Crystal & Functional & Remark & log10(k∞,max/s⁻¹) at 200 °C & log10(k∞,max/s⁻¹) at 300 °C & log10(k∞,max/s⁻¹) at 400 °C \\
\hline
gas-phase reaction BiH2(SiH3) → BiH2 + SiH3 & a collision-limit estimate on PBE0-D3(BJ) & not checked against measurements & -6.5 & -2.4 & 0.5 \\